Calculated properties

Within r²SCAN, ordered AgIn0.5Al0.5O2 (space group Pbcm) is found to have a calculated density of 6.85 g/cm³, an energy above the lowest-energy combination of other phases of 39 meV/atom and an E_coh of 4.56 eV atom⁻¹. Within G0W0 with the Bethe-Salpeter equation (from r²SCAN), RbNbO3 (space group P4mm) (remark: estimated for the indirect exciton, with the direct one at 3.85 eV) is found to have a calculated optical energy gap from BSE on top of G0W0 of 2.83 eV. Within r²SCAN+rVV10, BiCu4O3 (space group P-1) is found to have a volume of 13.2 Å3/atom. MgInGaSe4 (space group I-4) was studied in HSE, where its calculated energy gap equals 2.51 eV. Within r²SCAN, AlFeGaN4Sc (space group Cm) is found to have a volume of 11.0 Å3/atom. Cr3H12KMn (space group P1) was studied in HSE, where its calculated energy gap equals 1.73 eV. Within r²SCAN+rVV10, BiCr2Si (space group C2/m) is found to have a calculated energy gap of 0.00 eV. The (110) facet of BeTi (space group Pm-3m) was studied in r²SCAN, where its γ_surf equals 2.67 J m⁻². aluminium (Al) (space group Fd-3m) was studied in r²SCAN, where its calculated density equals 1.64 g/cm³, its E_coh equals 2.78 eV atom⁻¹ and its total density of states (TDOS) at EF equals 0.747 per eV per atom. In the lab, Al (cubic, Fm-3m) shows a density of 2.7 g/cm³ (293 K). In the lab, Al (fcc, Fm-3m) shows a cohesive energy of 324 kJ/mol (0 K). Within r²SCAN, CS3Sc4 (space group Pnnm) is found to have a volume of 16.6 Å3/atom. The (210) facet of Fe8NiRh7 (space group Pm-3m) was studied in r²SCAN, where its γ_surf equals 2.30 J m⁻². Within r²SCAN, O5Sc3 (space group P21/c) is found to have a volume of 12.6 Å3/atom. Within r²SCAN+rVV10, CO6PtSn (space group P21) is found to have a calculated density of 6.39 g/cm³, an energy above the lowest-energy combination of other phases of 44 meV/atom and an E_coh of 5.11 eV atom⁻¹. Within r²SCAN, Mn3Nb5 (space group Im-3m) is found to have a rigidity modulus of 83 GPa and a tensile modulus of 218 GPa. Within r²SCAN+U, CoO4PdSr2 (space group Pm) is found to have a calculated density of 5.63 g/cm³ and an energy above the lowest-energy combination of other phases of 93 meV/atom. Within r²SCAN+U+rVV10, La2CoSnO6 (space group P21/c) is found to have a maximum local magnetic moment of 2.55 μB, a magnetic polarization J of 0.00 T and an energetic preference for ferromagnetism over the lowest-lying alternative ordering of -65.8 meV per magnetic atom.